DFT results

SevenNet-0 (machine-learned potential) gives rhombohedral PbAl2HfO6 (R32) a volume per atom of 10.7 Å³/atom.
vdW-DF predicts that tetragonal ordered Sn0.2Si0.3Ge0.5 (I-4m2) (-2.4% biaxial strain in the (001) plane) has a volume per atom of 25.8 Å³/atom.